Simulation summary

When Sc4Ni5Zn (P4/mmm) is calculated with r²SCAN, the formation enthalpy is -0.42 eV/atom. When Ga₂Pt₉Ti (P4/mmm, tetragonal) is calculated with r²SCAN, the formation enthalpy is -0.64 eV/atom. We ran r²SCAN+rVV10 on K3Na2AuP2 (P63/mmc) and found that its formation enthalpy is -0.49 eV/atom. When AuBiAs2 (C2/m) is calculated with r²SCAN, the formation enthalpy is -0.01 eV/atom. When AlNiPt₂ (P4/mmm, tetragonal) is calculated with r²SCAN, the formation enthalpy is -0.71 eV/atom. When As₂CrV (Pmc2₁, orthorhombic) is calculated with r²SCAN, the formation enthalpy is -0.53 eV/atom. When TaRhIrPd (Pmmm) is calculated with r²SCAN, the formation enthalpy is -0.56 eV/atom. When Mg₈Ni₄Y (I4/mmm, tetragonal) is calculated with r²SCAN, the formation enthalpy is -0.10 eV/atom. We ran r²SCAN on CuF₆NaRb (Ima2, orthorhombic) and found that its formation enthalpy is -2.12 eV/atom. We ran r²SCAN+rVV10 on Fr2Zn3I8 (Cm) and found that its formation enthalpy is -1.03 eV/atom. We ran r²SCAN on O₇PdY₄ (P-1, triclinic) and found that its formation enthalpy is -3.31 eV/atom. We ran r²SCAN on CsH₃ (Cmcm, orthorhombic) and found that its formation enthalpy is -0.11 eV/atom. When As₅FY₆ (C2/m, monoclinic) is calculated with r²SCAN, the formation enthalpy is -1.92 eV/atom. When Ag2PdSnF8 (P-1) is calculated with r²SCAN, the formation enthalpy is -1.85 eV/atom. We ran r²SCAN on MoTa₄ (I4/mmm, tetragonal) and found that its formation enthalpy is -0.08 eV/atom. We ran r²SCAN+rVV10 on Ba₂Bi₃LiPd₄ (P-4m2, tetragonal) and found that its formation enthalpy is -0.69 eV/atom. When GaIn₂Pd₄Y (R-3m, rhombohedral) is calculated with r²SCAN, the formation enthalpy is -0.69 eV/atom. We ran r²SCAN on Ir₆MnNi₂ (P-1, triclinic) and found that its formation enthalpy is -0.08 eV/atom. We ran r²SCAN on Mg₂Ni₂Zn (P4/mbm, tetragonal) and found that its formation enthalpy is -0.14 eV/atom. When CaPdSr (P2₁/m, monoclinic) is calculated with r²SCAN+rVV10, the formation enthalpy is -0.46 eV/atom. We ran r²SCAN on Fe4Ni3 (I4/mmm) and found that its formation enthalpy is -0.02 eV/atom. We ran r²SCAN+rVV10 on C₃H₉ClN₄O₇ (P-1, triclinic) and found that its formation enthalpy is -0.38 eV/atom. When TlSnBrF2 (P21/m) is calculated with r²SCAN+rVV10, the formation enthalpy is -1.82 eV/atom. We ran r²SCAN on RbCuScS3 (Cmcm) and found that its formation enthalpy is -1.41 eV/atom.